First-principles data

[r2SCAN + Kubo-Greenwood on PBEsol geometries] Co2Si (Pnma), O atoms dispersed at random in the lattice interstices, defect-to-lattice-site ratio 6.2:100, initial spin moments aligned parallel, no thermal displacements, directional average (remark: not checked against measurements; the host has few or slow carriers, so it may be off severalfold; any ferromagnetism of this host is weak, and may not be real; this functional tends to overestimate metals' moments): spin-up residual resistivity (spin parallel to the initial moments) = 300 μΩ-cm, residual electrical resistivity of the down-spin subband alone (initial moments taken as spin up) = 500 μΩ-cm
[PBEsol + Kubo-Greenwood] AlNi3 (Pm-3m), Al randomly substituted for Ni, defect concentration 4% on the Ni sublattice, 2.9 per 100 sites overall, FM starting configuration, frozen lattice, orientationally averaged (remark: the extrapolation to zero broadening is over 20% unsure; spin-orbit coupling, which is left out, would probably raise it; any ferromagnetism of this host is weak, and may not be real): spin-up residual resistivity (spin parallel to the initial moments) = 40 μΩ-cm, residual electrical resistivity of the down-spin subband alone (initial moments taken as spin up) = 57 μΩ-cm